First-principles data

| crystal | symmetry | system | theory | calculated electronic band gap [eV] |
|---|---|---|---|---|
| thoreaulite (SnTa2O6) | - | under 10 GPa | RS-DDH | 3.1 |
| VMnSc2O6 | R3, rhombohedral | - | PBEsol+DMFT | 0.5 |
| Sn2NbTe6 | C2/m, monoclinic | - | r2SCAN+D3(BJ) | 0.0 |
| Cu4AlInS6 | Cm | -2% uniaxial strain along [001] | HSE06 | 0.0 |
| Ga2Al5As2Sb5 | R3m | - | HSE06 | 0.9 |
| LiZn2AlO4 | I-42m | - | HSE06 | 4.3 |
| MnKRbF6 | F-43m, cubic | parallel (FM) spin order | PBEsol | 2.5 |
| PtTaSi | F-43m, cubic | - | HSE03 | 0.0 |
| Al4Cu4NiCo | Cm, monoclinic | under 4.5 GPa | PBEsol | 0.0 |
| Ir5W | Amm2, orthorhombic | (100) in-plane biaxial strain of +2.4% | PBEsol | 0.0 |
| RuPrBa2O6 | P4/mmm, tetragonal | +4.5% uniaxial strain parallel to [100] | PBEsol+SOC | 0.0 |
| InKBr3 | R3, rhombohedral | - | r²SCAN | 1.7 |